fluorine-on-oxygen substitutional defect in InGaZnO4 (amorphous, low density, 4.75 g/cm³), O site with Zn–O = 2.06 Å and In–O = 2.07, 2.09 Å before defect formation, EF = E_CBM, chemical potentials from ½F2 and ½O2 by DD-PBE0 (remark: a learned potential made the glass; not checked against measurements; one site in one model) -> E_form, charge state +1 -0.38 eV, E_form, charge state -1 -1.67 eV
near-interface H interstitial in the o-HfO2(100)/a-SiO2 stack, 0.8 Å into the amorphous SiO2 from interface 2, bonded to 1 O at charge +1, bonded to 2 Hf at charge -1, Fermi level at the VBM of orthorhombic HfO2, against H2 molecules by HSE06 (remark: one site in one model; not checked against measurements) -> E_form(q = +1) -4.02 eV
CHNH2/CoAl(110) with mixed Al/Co termination by optB88-vdW//rev-vdW-DF2 (remark: the same calculation in rev-vdW-DF2 missed its lab check; some starts fell apart, so it may be short-lived) -> ΔEf (vs. CH4(g), NH3(g), H2(g)) 0.96 eV
AlF2 adsorbed on the Mo (111) facet by rev-vdW-DF2 (remark: this method missed its lab check) -> formation energy w.r.t. Al(s) + HF(g) + H2(g) -4.91 eV
one added water molecule (whole or as two hydroxyls) in amorphous Ga-Zn oxide (Ga:Zn = 1:1), at a site beside a void where it rests at charge 0 as two hydroxyls, with O bonded to Zn at 1.96 Å, Zn at 2.02 Å, Zn at 2.14 Å, and O bonded to Zn at 1.95 Å, Zn at 1.99 Å, Zn at 2.35 Å, Fermi level at the conduction band minimum, against water vapour by DD-PBE0 (remark: a learned potential made the glass; not checked against measurements, and a related check on crystals missed; without dispersion; one site in one model) -> E_form, charge state 0 -0.36 eV
interstitial H near the interface of amorphous SiO2 on amorphous InGaZnO4 (model 2), 1.5 Å into the amorphous SiO2 from interface 1, bonded to 1 O at charge +1, bonded to 1 O at charge -1, Fermi level at the VBM of amorphous InGaZnO4, against H2 molecules by HISS (remark: one site in one model; its depth differs with its charge; not checked against measurements) -> E_form(q = +1) -3.81 eV
CH2CC adsorbed on Si-terminated IrSi(011) (axes b < a < c) by RPBE//rev-vdW-DF2 (remark: the same calculation in rev-vdW-DF2 missed its lab check) -> E_form using CH4 gas and H2 gas as references 5.17 eV
interstitially incorporated N2 molecule in amorphous indium-zinc oxide (In:Zn molar ratio of 1:2), void-adjacent sites (mean), Fermi energy at the CB minimum, w.r.t. N2 gas by HSE06 (relaxed in HSE06) (remark: a learned potential made the glass; not checked against measurements; without dispersion) -> E_form, charge state 0 1.70 eV